Simulation summary

Compound & Space group & System & Theory & Result \\
\hline
Ge$_{3}$Si$_{3}$N$_{8}$ & R3 & - & LDA & lattice parameter along the a axis 9.323 Å; unit-cell parameter c 5.724 Å; density 4.789 g/cc; average nearest-neighbour interatomic distance 1.756 Å \\
NbW$_{2}$Mo & Pm & [100] axis strained uniaxially by +1.5% & r2SCAN & lattice parameter along the a axis 2.805 Å; unit-cell parameter b 4.489 Å; unit-cell parameter c 5.286 Å; density 14.11 g/cc; average nearest-neighbour interatomic distance 2.749 Å; minimum distance from Mo to its nearest neighbors 2.748 Å \\